PET-OMat-S (machine-learned potential) run on SrTe₃ (P4̄2₁m) (remark: without LO-TO splitting) finished: highest zone-center phonon = 157 cm⁻¹
DFT (PBEsol) run on BaCaIrGa (R3m) (remark: without LO-TO splitting) finished: highest zone-center phonon = 220 cm⁻¹